Q: What does MS2 give for Nb4CN (P2_1/m, monoclinic)?
A: The calculated band gap is 0.00 eV.

Experimentally, SiO2 (phase not stated) has an electron affinity of 0.9 eV.
Q: What does PBE give for the (110) surface of stishovite (SiO2) (P42/mnm) (14.8 Å film)?
A: The E_vac − E_CBM is 3.96 eV.

Task: estimate the AM05 result for the point defect Ga_Re in HgReO3 (Pm-3m, cubic) (substitution level 1/8).
Answer: DOS within ~0.4 eV of EF 0.474 states/eV per atom

Task: estimate the PBE result for epsilon-Ag3Sn.
Answer: DOS within ~0.2 eV of EF 0.290 states/eV per atom